r2SCAN run on Si5C3 (I-42m), +1.5% uniaxial strain along [001] finished: a = 4.629 Å, c lattice constant = 9.346 Å, ρ_calc = 2.926 g/cm^3, mean distance to the closest neighbouring atom = 1.970 Å, minimum first-shell coordination distance d_min of C = 1.922 Å, longest C bond length in the first coordination shell = 1.966 Å